ωB97M-V//ωB97X-D3(BJ) run on gas-phase ion-pair formation e⁻ + SiMe(NMe2)3 → SiMe(NMe2)2⁺ + NMe2⁻ + e⁻ (remark: not checked against measurements) finished: thermochemical threshold Eth(0 K) = 8.81 eV
r²SCAN+rVV10 run on amorphous InGaZnO4 with 6.9 OH per nm², surface In atom (bonded to 4 O, and to 2 F of the adsorbate; 1.2 Å below the adsorbate-free surface's top heavy atom) beside reacted ClF3 (split into ClF2O (with O from the slab, on In) and F (on In)), coverage 0.86 per nm² (remark: one small patch, and a learned potential made the glass; the surface is metastable, as it has a lower form; other products may be lower) finished: shortest In-O bond distance = 2.05 Å, maximum bond distance r_max(In–O) = 2.41 Å, shortest In(surface)–F(adsorbate) bond length = 2.09 Å, maximum In–F bond distance to the adsorbate = 2.15 Å
HSE06-D3//r²SCAN+rVV10 run on SiHMe3 adsorbed on bare monoclinic ZrO2(-111), coverage 0.75 per nm², reacted: split into SiC3H9 (on O) and H (on Zr), 1 Si-H bond opened (remark: not checked against measurements; other products may be lower) finished: E_ads for reactive adsorption from the gas phase (negative if exothermic) = -1.58 eV
HSE06 ΔSCF run on bilayer of a-HfO2 on top of a-SiO2, Hf atom (bonded to 6 O at 1.92 to 2.28 Å; 2.9 Å from the defect's centre; 0.4 Å into the amorphous HfO2 from the interface) at interstitial H (charge +1; 2.1 Å into the amorphous SiO2 from the interface) in a stack (remark: atoms' shifts narrowly missed their lab check; one small model of the interface; the frozen core made Hf's shifts 21% too large in test molecules) finished: Hf 4f core-level shift relative to the same atom in the defect-free structure = 0.71 eV
r²SCAN+rVV10 run on unmodified β-Ga2O3(010) surface, surface area of 1.37 nm² per cell (remark: the surface is metastable, as it has a lower form) finished: HOMO level of the slab relative to vacuum = -6.41 eV, conduction band minimum of the slab relative to vacuum = -4.48 eV
PBEsol ΔSCF on r²SCAN+rVV10 geometries run on bare TiN(100), surface Ti atom (bonded to 5 N, and to 2 C of the adsorbate; 0.1 Å below the adsorbate-free surface's top heavy atom; one of 2 alike) beside intact adsorbed pyridine, coverage 0.86 per nm² (remark: its lab check passed, but had no case like this; its calibration, in a metal, may not carry over) finished: Ti 2p3/2 binding energy (referenced to the Fermi level, calibrated to one measured line) = 454.84 eV
r²SCAN ΔSCF on r²SCAN+rVV10 geometries run on bare RuAl(110), I atom (bonded to 2 Ru of the surface) of reacted HI (split into I (on Ru) and H (on Ru)), coverage 1.00 per nm² (remark: its lab check passed, but had no case like this; other products may be lower) finished: I 3d5/2 binding energy (referenced to the Fermi level, calibrated to one measured line) = 619.50 eV
scalar-relativistic Hartree-Fock run on two-atom system of uncharged Ni and Os in free space, lowest state found, referenced to the free atoms (remark: not checked against measurements) finished: interaction energy at a separation of 0.8 Å = 413.0 eV, interaction energy at a separation of 0.9 Å = 241.4 eV
r²SCAN run on amorphous Ga-Zn oxide (Ga:Zn = 1:2), Ga atom (bonded to 4 O at 1.80 to 1.90 Å) (the higher in coupling of 2 such), defect-free, quenched sample 1 (remark: such values missed their lab check; a learned potential made the glass; the sign means little, as η is near 1) finished: ⁷¹Ga C_Q = 16.0 MHz, EFG tensor asymmetry = 0.91
r²SCAN on r²SCAN+rVV10 geometries run on α-cristobalite SiO2(101) with 4.9 single silanols per nm², C atom (in a molecule with no bond to the surface; bonded to 3 H and Si; one of 3 alike) of intact adsorbed SiMe3(OEt), coverage 0.61 per nm² finished: ground-state q_Bader(C) = -0.77 e, QTAIM charge of C in the presence of the core hole, including the hole's charge = -1.44 e, adsorbate Bader electron gain in the core-hole state (overstates charge transfer) = 0.04, range (max − min) of C 1s shifts over like atoms in the initial-state approximation = 0.19 eV
ωB97M(2)//PBE0-D3(BJ) run on the gas-phase reaction PMe2Ph → PMe2 + Ph (remark: not checked against measurements) finished: reaction enthalpy for bond cleavage at 298 K = 360.9 kJ mol⁻¹
B2GP-PLYP-D3(BJ)//ωB97X-D3(BJ) run on gas-phase dissociation InMe(OSiH3) → In(OSiH3) + CH3 (remark: not checked against measurements) finished: bond dissociation energy at 0 K = 0.44 eV
r²SCAN+rVV10//rev-vdW-DF2 run on the reaction Al(Me-amd)(CH3)* → Al(Me-amd)* + CH3* on Al/Ir-terminated IrAl(110), Me-amd: N,N'-dimethylacetamidinate (remark: this method puts whole depositions too far uphill) finished: reaction energy relative to isolated adsorbed species, without coadsorbate interactions = -0.22 eV
r²SCAN run on Ge at the Σ5 (310)[001] symmetric tilt grain boundary in bcc Mo, most stable site, one solute atom per 0.78 nm² finished: r_min(Ge–Mo) measured from the solute = 2.54 Å, atoms-in-molecules (AIM) charge of the Ge solute atom = -0.61 e, Voronoi volume of the Ge solute = 16.3 Å³
r²SCAN+rVV10//rev-vdW-DF2 run on CH2CH* → C2H2* + H* on the Mo/Si-terminated (110) surface of tetragonal MoSi2 (remark: the same calculation in rev-vdW-DF2 missed its lab check) finished: barrier height from the adsorbed reactant to the transition state = 0.23 eV
ωB97X-D3(BJ) (ωB97X-V for some structures) run on the gas-phase oxidative addition MoCp(CO)(NO) + SiH2Cl2 → MoH(SiHCl2)Cp(CO)(NO) (remark: the bond is only partly broken in the product) finished: ΔSr(T = 298 K, P = 1 bar) = -186.0 J/(mol K), ΣZPE(products) − ΣZPE(reactants) = 5.8 kJ mol⁻¹
r²SCAN ΔSCF on r²SCAN+rVV10 geometries run on bare β-Si3N4(0001), surface N atom (bonded to 3 Si; 0.4 Å below the adsorbate-free surface's top heavy atom; one of 2 alike) beside reacted WF6 (split into F4W (on N and Si) and 2 × F (on Si)), coverage 0.67 per nm² (remark: its lab check passed, but had no case like this; the surface is metastable, as it has a lower form; other products may be lower) finished: N 1s binding energy (referenced to the vacuum level of the adsorbate-free surface, calibrated to one measured line) = 402.49 eV, nitrogen 1s core-electron binding energy shift (ΔCEBE) from the same level in the substrate = -0.15 eV, initial-state contribution to the N 1s core-level shift relative to the substrate peak = -0.08 eV, final-state term of ΔEB(N 1s) relative to the substrate peak = -0.07 eV
HSE06 on r²SCAN geometries run on amorphous Ga-Zn oxide (Ga:Zn = 1:1), H atom (of a hydroxyl; nearest O at 0.977 and 1.91 Å; its O has Ga at 1.85 Å (which has 4 O), Zn at 2.03 Å (4 O), Zn at 2.47 Å (3 O)) at interstitial H (charge -1; as a hydroxyl; nearest metals Ga at 2.5 Å, Ga at 2.5 Å, Zn at 2.5 Å, Zn at 2.6 Å and Zn at 2.8 Å) (remark: such values missed their lab check, which had only other elements; a learned potential made the glass; metals trap two of the electrons, and in HSE06 such forms are almost never as stable as charge +1) finished: NQCC C_Q for ²H = 0.249 MHz, EFG tensor asymmetry = 0.05
PBEsol + Kubo-Greenwood run on NiAl (No. 221), random vacancies on the Ni sublattice, c = 11.8/100 per lattice site, or 24% relative to Ni sites only, static ions, directional average (remark: not checked against measurements) finished: residual resistivity ρ0 = 37.8 micro-ohm cm, residual resistivity per unit defect concentration = 3.2 μΩ cm per % of sites
PBEsol on r²SCAN+rVV10 geometries run on Ge in place of Zr at the 180° domain wall on (010) in polar orthorhombic (Pca21) ZrO2, with the tetragonal pattern reversed and the polar layers in register, which is locally Pbca, charge 0, defect at (0, 0, 0) of the non-polar parent's cell, one defect per 54 Å² of wall (remark: not checked against measurements) finished: E_bind (defect–wall, positive when attractive) = -0.003 eV, absolute value of the defect energy difference between the two domains = 0.000 eV
r²SCAN+rVV10 run on clean Si(111)-2×2 with adatoms, band of the Si-H stretch of SiH bonded to four Si (one mode per cell) at the reacting site after the step SnH4(g) → SnH3* + H* (at an adatom and the nearest rest atom (bare Si and bare Si)), in-plane cell area of 1.5 nm² (remark: the product may have lower forms) finished: mean bond length ⟨r⟩ of the stretching bonds = 1.497 Å, Cartesian harmonic force constant k coupling the two atoms along their bond = 15.9 eV/Å²
GGA-PBEsol run on Ir (No. 225), phosphorus atoms randomly occupying iridium lattice sites, 5.8 defects per 100 lattice sites finished: typical P–P NN distance = 3.70 Å, typical nearest-neighbor distance from P to Ir = 2.40 Å, typical Ir–Ir NN distance = 2.68 Å
r²SCAN+rVV10 run on P21/c ZrO2 co-doped with 3.12% Al and 3.12% Sc on the cation sublattice, charge-compensated by vacancies on 1.56% of O sites, zero pressure, one Zr30AlScO63 SQS finished: mean net Bader charge of Al = 2.59 e, mean net Bader charge of Zr = 2.68 e, mean net Bader charge of Sc = 2.12 e, mean net Bader charge of O = -1.35 e
harmonic transition-state theory on RPBE//rev-vdW-DF2 run on reaction Ru(tmm)* → Ru* + tmm* on Ru(10-15), tmm: trimethylenemethane (remark: the saddle is mainly another motion than the bond's breaking) finished: log10(kf/s⁻¹) at 200 °C = 7.4, log10(kf/s⁻¹) at 300 °C = 8.3, log10(kf/s⁻¹) at 400 °C = 9.0, base-10 logarithm of the per-site reverse rate constant in s⁻¹ at 300 °C and unit coverages = 9.2
optB86b-vdW on r²SCAN geometries run on Ta (No. 229), copper diffusing by the vacancy mechanism, occupying the Ta lattice site, associated with a missing Ta atom (remark: the same calculation in r2SCAN missed its lab check on differences between solutes) finished: Q with thermal equilibrium vacancies = 3.79 eV, activation energy of diffusion at a fixed vacancy concentration = 0.61 eV
PBEsol (partly with r²SCAN force constants) + T-matrix and Boltzmann transport run on cubic BAs, fluorine incorporated on the arsenic sublattice, neutral, F relaxed off-center, defect concentration 1 × 10²⁰ cm⁻³ (remark: the same calculation in r2SCAN missed its lab check; from a small supercell, whose images affect the defect strongly) finished: mean phonon-defect scattering rate τ⁻¹ at a frequency of 1.5 THz = 1.6 ns⁻¹, mean phonon-defect scattering rate τ⁻¹ at a frequency of 2 THz = 6.1 ns⁻¹, mean phonon-defect scattering rate τ⁻¹ at a frequency of 3 THz = 87 ns⁻¹, mean phonon-defect scattering rate τ⁻¹ at a frequency of 4 THz = 110 ns⁻¹, mean phonon-defect scattering rate τ⁻¹ at a frequency of 6 THz = 96 ns⁻¹, mean phonon-defect scattering rate τ⁻¹ at a frequency of 8 THz = 82 ns⁻¹
transition-state theory on rev-vdW-DF2//r²SCAN+rVV10 (no better than guessing on published processes) run on bare TiN(100) compared with a-Si3N4 terminated by 4.3 NH2 and 4.3 NH groups per nm², initial uptake of bis(ethylcyclopentadienyl)ruthenium after the inhibitor acetylacetone (enol) (100 Pa; a full layer wherever it stays), p_precursor = 10 Pa (remark: this method missed its lab check on sticking probabilities; first steps on ideal surfaces, not a film's selectivity; one patch of a glass that a learned potential made; the slab has a lower form; this approach missed its lab check on selectivity; uptake on Si3N4 is rough; uptake on TiN(100) is rough) finished: decades of uptake selectivity, TiN(100) over Si3N4, at 150 °C = -70.0, decades of uptake selectivity, TiN(100) over Si3N4, at 250 °C = -56.6, decades of uptake selectivity, TiN(100) over Si3N4, at 350 °C = -47.4
harmonic transition-state theory on rev-vdW-DF2 run on H loss from adsorbed cyclopentadienyl to give cyclo[CCHCHCHCH]* and H* on Al-terminated Al3Ti(110) (remark: this method missed its lab check on barriers) finished: log10(kf/s⁻¹) at 200 °C = 3.6, log10(kf/s⁻¹) at 300 °C = 5.2, log10(kf/s⁻¹) at 400 °C = 6.3, base-10 logarithm of the per-site reverse rate constant in s⁻¹ at 300 °C and unit coverages = 9.0
HSE run on monoclinic HfO2 (No. 14), interstitial indium (In_i) diffusion, path: the lowest for long-range travel within one plane, charge +3 (remark: not checked against measurements) finished: migration energy ΔEm = 2.30 eV
HSE run on Al7BN8 (No. 8), hafnium incorporated on the aluminum sublattice, chemically ordered alloy, 4b position with a first shell of 4 N at a mean radius of 1.90 Å, each μ fixed at its elemental-phase value (remark: a hybrid suits this metal reservoir poorly; not checked against measurements) finished: E_f(q = -3, EF = E_VBM) = 15.84 eV
HSE run on Si2CN4 (No. 41), arsenic incorporated on the carbon sublattice (remark: a lower state may be missing; a charge may not be stable; the carriers may be the host's own; the host's gap may be too narrow; this method missed its lab check) finished: (+/0) charge transition level above the VBM = 0.11 eV, (+/0) charge transition level below the CBM = 5.70 eV
r²SCAN+rVV10 run on perovskite-structured SrTiO3, (001) film, -3% epitaxial strain, I4cm structure (remark: not checked against measurements) finished: fractional contribution of oxygen to the valence band edge = 0.96, fractional contribution of titanium to the conduction band edge = 0.95